First-principles data

r2SCAN predicts that the 99Ru Mössbauer parameters of hexagonal Ru₆HfP₄ (P6̄m2) has a mean IS (vs. metallic Ru) of -0.42 mm/s.
r2SCAN gives the 99Ru Mössbauer parameters of triclinic RuAs₃ (P1̄) a mean IS (vs. metallic Ru) of -0.48 mm/s.
r2SCAN gives the 99Ru Mössbauer parameters of orthorhombic Ru₆NiTa₅ (Immm) a mean IS (vs. metallic Ru) of -0.06 mm/s.
r2SCAN predicts that the 99Ru Mössbauer spectrum of Dy3Ru4Al12 (P63/mmc) has a mean IS (vs. metallic Ru) of -0.25 mm/s.
r2SCAN gives the 99Ru Mössbauer parameters of tetragonal Al₄Ru₅Cr (P4/mmm) a mean IS (vs. metallic Ru) of -0.30 mm/s.
r2SCAN gives the 99Ru Mössbauer parameters of tetragonal Ru₃Zr₂Y (P4/mmm) a mean IS (vs. metallic Ru) of -0.09 mm/s.
r2SCAN gives the 99Ru Mössbauer parameters of tetragonal GaRu₄Sc₃ (P4/mmm) a mean IS (vs. metallic Ru) of -0.25 mm/s.
r2SCAN predicts that the 99Ru Mössbauer parameters of tetragonal CuRu₄Sc₅ (P4/mmm) has a mean IS (vs. metallic Ru) of -0.11 mm/s.
r2SCAN gives the 99Ru Mössbauer spectrum of CrRu5Ga4 (P4/mmm) a mean IS (vs. metallic Ru) of -0.46 mm/s.
r2SCAN gives the 99Ru Mössbauer parameters of orthorhombic RuNbSi (Ima2) a mean IS (vs. metallic Ru) of -0.21 mm/s.
r2SCAN gives the 99Ru Mössbauer spectrum of La7Ru2Ge2 (Imm2) a mean IS (vs. metallic Ru) of 0.23 mm/s.
r2SCAN gives the 99Ru Mössbauer parameters of orthorhombic Ir₃Ru₅ (Cmmm) a mean IS (vs. metallic Ru) of -0.07 mm/s.